First-principles data

ferroelectric orthorhombic HfO2, Sc atom occupying a Hf lattice site (ScHf), charge 0, spin 1/2, about C1 symmetry, nucleus: Hf with 7 O at 2.03 to 2.25 Å, 2.25 Å from the atom with the most spin by PBEsol on HSE06 geometries (remark: a lower, rearranged state exists; the electron may be partly the host's own; the isotropic part lacks core polarization) => isotropic component of the ¹⁷⁷Hf hyperfine tensor -11.4 MHz, axial part (A∥ − A_iso)/2 of the ¹⁷⁷Hf hyperfine tensor -0.36 MHz